DFT results

Within PBE0-D3(BJ), the gas-phase reaction CH2I2 → CH2I + I is found to have a d$_{reactant}$(C-I), leaving ligand of 2.122 Å, a total Wiberg-Mayer bond index to the leaving ligand of 1.00, a relaxed force constant (1/compliance constant) of the scissile bond of 213 N/m, a Bader fragment charge of the leaving ligand before dissociation of 0.08 e and a vertical electronic dissociation energy (unrelaxed fragments) of 271 kJ mol⁻¹.
the gas-phase reaction CI2 → CI + I was studied in PBE0-D3(BJ), where its d$_{reactant}$(C-I), leaving ligand equals 2.073 Å, its total Wiberg-Mayer bond index to the leaving ligand equals 1.37, its relaxed force constant (1/compliance constant) of the scissile bond equals 206 N/m, its Bader fragment charge of the leaving ligand before dissociation equals 0.18 e and its vertical electronic dissociation energy (unrelaxed fragments) equals 243 kJ mol⁻¹.